Crystal & System & Functional & Remark & O 1s BE shift vs. mean O BE of the defect-free film [eV] \\
\hline
a-InGaZnO$_{4}$ (cooling rate 270 K/ps) & O atom (neighbours Zn at 1.88 Å (which has 4 O), Zn at 1.96 Å (4 O), Zn at 2.00 Å (3 O), Zn at 2.02 Å (4 O); 3.57 Å from the defect) at an O vacancy holding one H (charge -1; as H on metal; the missing O was bonded to 1 In, 1 Ga and 2 Zn; nearest metals Zn at 1.7 Å, Zn at 1.8 Å, Ga at 1.8 Å, In at 2.6 Å and Zn at 3.3 Å) & LAK ΔSCF on r2SCAN geometries & not checked against measurements; a learned potential made the glass; it may ionize in a larger cell; metals trap two of the electrons, and in HSE06 such forms are almost never as stable as charge +1; without the cell's charged background, about 0.2 eV higher per unit of positive charge & -0.48 \\